First-principles data

Al2Co3Ga in P-3m1, trigonal by HSE06 → density of states within about 0.4 eV of the Fermi energy 0.274 states/eV per atom
Nb6PdPt in Pm-3 by WC → density of states within about 0.4 eV of the Fermi energy 1.110 states/eV per atom
paramontroseite vanadium dioxide in Pnma, orthorhombic, +2% isotropic strain within the (001) plane by LDA → density of states within about 0.4 eV of the Fermi energy 0.590 states/eV per atom, spin polarization around the Fermi energy 88.57 %, largest on-site spin moment 1.135 μ_B
Nb5W3 in R32, rhombohedral by HISS → density of states within about 0.4 eV of the Fermi energy 0.692 states/eV per atom, maximum phonon frequency at Γ (simulation cell) 259.1 cm⁻¹, ΔH_mix from the Pm-3n end members W and Nb 57.23 meV atom⁻¹